Computed values

Q: What does RPBE give for a sheet of WTe2 (-0.8% uniaxial strain in its plane, at right angles to a shortest lattice vector)?
A: The ionization potential (IP) is 4.55 eV.

Task: estimate the LDA result for a sheet of CdI2 (+1% biaxial strain in its plane).
Answer: ionization potential (IP) 6.43 eV

Task: estimate the PBE+SOC result for a freestanding sheet of Bi2SSeTe (remark: doubtful).
Answer: ionization potential (IP) 6.03 eV

Task: estimate the RPBE+D3 result for a freestanding sheet of Bi2Te3 (uniaxial Δa/a_0 = +3% at fixed transverse dimensions, with a the shortest lattice vector).
Answer: ionization potential (IP) 5.35 eV

Task: estimate the GGA-PBEsol result for a sheet of GeBi2Te4 (+2% uniaxial strain along a shortest lattice vector, other dimensions held) (remark: doubtful).
Answer: ionization potential (IP) 4.69 eV

Task: estimate the GGA-PBEsol result for a freestanding sheet of Cu2TeS4.
Answer: ionization potential (IP) 5.36 eV

Task: estimate the GGA-PBE result for a freestanding sheet of TiMo3S6Se2 (biaxially strained in plane by +1%) (remark: doubtful).
Answer: ionization potential (IP) 5.82 eV

Task: estimate the LDA result for a freestanding sheet of Bi2Se3.
Answer: ionization potential (IP) 6.09 eV